- WSi2 [I4/mmm], vacancy-mediated migration of niobium, occupying the W lattice site, associated with a missing W atom: RPBE on r2SCAN geometries (remark: not checked against measurements; may not be converged with the cell's size; a structure wasn't relaxed in its final electronic state) vacancy–solute binding energy, positive for attraction 0.00 eV
- CuAl2 [I4/mcm], vacancy-mediated migration of osmium, occupying the Al lattice site, associated with a missing Al atom: PBEsol on r2SCAN geometries (remark: not checked against measurements) vacancy–solute binding energy, positive for attraction 0.22 eV
- MoSi2 [I4/mmm], vacancy-mediated migration of scandium, occupying the Mo lattice site, associated with a missing Mo atom: DFT (r2SCAN) (remark: not checked against measurements; may not be converged with the cell's size) vacancy–solute binding energy, positive for attraction 0.20 eV
- Ti2AlN [P63/mmc], K migration by the vacancy mechanism, on Al's site, paired with a vacancy of Al: optB86b-vdW on r2SCAN geometries (remark: not checked against measurements) vacancy–solute binding energy, positive for attraction 0.67 eV
- MoP [P-6m2], vacancy-mediated migration of zinc, occupying the Mo lattice site, associated with a missing Mo atom: DFT (r2SCAN) (remark: not checked against measurements; a structure wasn't relaxed in its final electronic state) vacancy–solute binding energy, positive for attraction 0.25 eV
- RhAl [Pm-3m], Ru migration by the vacancy mechanism, on Rh's site, paired with a vacancy of Rh: DFT (r2SCAN) (remark: not checked against measurements) vacancy–solute binding energy, positive for attraction -0.06 eV
- PtAl2 [Fm-3m], vacancy-mediated migration of lithium, occupying the Al lattice site, associated with a missing Al atom: RPBE on r2SCAN geometries (remark: not checked against measurements) vacancy–solute binding energy, positive for attraction 0.01 eV
- Ni2Al3 [P-3m1], vacancy-mediated migration of bismuth, from substitutional Bi on the Ni sublattice plus an Ni vacancy, the most stable pair having Bi on an Al site: PBEsol on r2SCAN geometries (remark: not checked against measurements; the host rearranges differently round the pair and the lone vacancy) vacancy–solute binding energy, positive for attraction 2.00 eV
- TaN [P-62m], vacancy-mediated migration of hafnium, occupying the Ta lattice site, associated with a missing Ta atom: PBEsol on r2SCAN geometries (remark: not checked against measurements; may not be converged with the cell's size) vacancy–solute binding energy, positive for attraction -0.17 eV
- HfC [Fm-3m], vacancy-mediated migration of gallium, occupying the Hf lattice site, associated with a missing Hf atom: RPBE on r2SCAN geometries (remark: not checked against measurements; a lower resting form isn't counted) vacancy–solute binding energy, positive for attraction 1.58 eV
- TiN [Fm-3m], vacancy-mediated migration of scandium, occupying the Ti lattice site, associated with a missing Ti atom: RPBE on r2SCAN geometries (remark: not checked against measurements) vacancy–solute binding energy, positive for attraction 0.02 eV
- ZrSi2 [Cmcm], V migration by the vacancy mechanism, on Zr's site, paired with a vacancy of Zr, axes c < a < b: DFT (r2SCAN) (remark: not checked against measurements) vacancy–solute binding energy, positive for attraction 0.32 eV
- OsAl [Pm-3m], vacancy-mediated migration of molybdenum, occupying the Al lattice site, associated with a missing Al atom: RPBE on r2SCAN geometries (remark: not checked against measurements; in the lowest pair an atom of Os has filled the Al vacancy and left its own site empty) vacancy–solute binding energy, positive for attraction 0.12 eV
- Ti3SiC2 [P63/mmc], vacancy-mediated migration of lanthanum, occupying the Si lattice site, associated with a missing Si atom: PBEsol on r2SCAN geometries (remark: not checked against measurements) vacancy–solute binding energy, positive for attraction -0.03 eV
- V2N [P-31m], vacancy-mediated migration of yttrium, occupying the V lattice site, associated with a missing V atom: RPBE on r2SCAN geometries (remark: not checked against measurements) vacancy–solute binding energy, positive for attraction 0.98 eV
- Ti2CN [I41/amd], Ir migration by the vacancy mechanism, an ordered alloy, on Ti's site, paired with a vacancy of Ti: RPBE on r2SCAN geometries (remark: not checked against measurements) vacancy–solute binding energy, positive for attraction 0.38 eV